DFT results

compound  system  theory  remark  quadrupole coupling constant C_Q of ¹¹⁵In [MHz]
InGaZnO4 (amorphous, low density, 5.24 g/cm³)  In atom (bonded to 5 O at 2.08 to 2.21 Å), quenched structure 4, no defects  r²SCAN with semicore states  such values missed their lab check, which had only other elements; a learned potential made the glass  319